Calculated properties

* amorphous Ta42Al39Hf19 oxide: r2SCAN (remark: a learned potential made the glass) dielectric constant κ (static) 13.5